According to r²SCAN-D4//ωB97X-D3(BJ), the BCl₂⁺ + BCl₂ + 2e⁻ channel in electron ionization of gaseous B₂Cl₄ (parent molecule: diboron tetrachloride) (remark: not checked against measurements) has a thermodynamic threshold energy at 0 K of 11.42 eV.
According to B2GP-PLYP-D3(BJ)//ωB97X-D3(BJ), the gas-phase dissociative electron attachment e⁻ + Cu(OtBu) → Cu + OtBu⁻ (remark: not checked against measurements) has a thermodynamic threshold energy at 0 K of 0.88 eV.
According to B2GP-PLYP-D3(BJ)//ωB97X-D3(BJ), the dissociation of an isolated AlCl₂(NH₃) molecule into AlCl(NH₃) and Cl⁻ upon capture of a free electron (remark: not checked against measurements) has a thermodynamic threshold energy at 0 K of 0.20 eV.
According to ωB97M-V//ωB97X-D3(BJ), the gas-phase dissociative electron attachment e⁻ + BCl2(NHtBu) → BCl(NHtBu)⁻ + Cl (remark: not checked against measurements) has a thermodynamic threshold energy at 0 K of 4.45 eV.
At the PBE0-D3(BJ)//ωB97X-D3(BJ) level, the gas-phase dissociative electron attachment e⁻ + Mo(iPr)F5 → Mo(iPr)F4 + F⁻ (remark: not checked against measurements) shows a thermodynamic threshold energy at 0 K of 0.05 eV.
At the r²SCAN-D4//ωB97X-D3(BJ) level, the gas-phase dissociative electron attachment e⁻ + InMe(nBu) → InMe⁻ + nBu (remark: not checked against measurements) shows a thermodynamic threshold energy at 0 K of 0.59 eV.
According to PBE0-D3(BJ)//ωB97X-D3(BJ), the gas-phase dissociative ionization e⁻ + ScCl3(OMe2) → ScCl3 + Me2O⁺ + 2 e⁻ (remark: not checked against measurements) has a thermodynamic threshold energy at 0 K of 11.03 eV.
According to r²SCAN-D4//ωB97X-D3(BJ), the ionizing electron collision that splits a free CdCl molecule to give Cl + Cd⁺ + 2e (remark: not checked against measurements) has a thermodynamic threshold energy at 0 K of 10.98 eV.